Computed values

Formula, Theory, Remark, Result
amorphous N46Si46H8 at 2.984 g/cm³, r2SCAN+rVV10, a learned potential made the glass, Young's modulus E 237 GPa; average bond length 1.832 Å; formation energy -0.788 eV/atom; pressure (p) 3.0 GPa
amorphous SiO2-MgO-B2O3 (molar ratio 79.8:16.6:3.6), r2SCAN+rVV10, a learned potential made the glass, average bond length 1.680 Å; formation energy -2.93 eV/atom
amorphous SiO2-B2O3-Li2O (molar ratio 58.2:24.1:17.7), r2SCAN+rVV10, a learned potential made the glass, density (d) 2.175 g cm⁻³; Young's modulus E 54.2 GPa; mean cation coordination number 3.69; average bond length 1.651 Å; formation energy -2.72 eV/atom
amorphous Ge35Sb15Se50, r2SCAN with HSE06's shift, a learned potential made the glass, optical constant n at 1550 nm 3.836